DFT results

With LAK on r2SCAN geometries, we obtain for InP:Hg (F-43m, N_Hg = 6.1×10²⁰ cm⁻³, 3.12% of In sites) (ordered neutral dopants, r2SCAN+rVV10 lattice parameters of the pristine host, spin-orbit coupling neglected) (remark: not checked against measurements) a change in VBM energy due to doping, with the host atom cores as reference of 0.130 eV, a spectral weight PKm(k) of the valence band edge state of 91 %, a Hg-projected weight of the valence-band edge of 4.7 %, a ΔEC on doping (host-core aligned) of 0.031 eV, a CBM spectral weight of 100 % and a mercury character of the conduction band edge of 1.2 %.